DFT results

oxygen in C2/m was studied in rVV10, where its lowest ω_opt(Γ) (< 0 if imaginary) equals 32.44 cm^-1.

Within r²SCAN+rVV10, Fe2Pd2Al in R-3m (on the lattice of Fe2Co2Al) is found to have a total magnetic moment per atom of 1.13 Bohr magnetons per atom.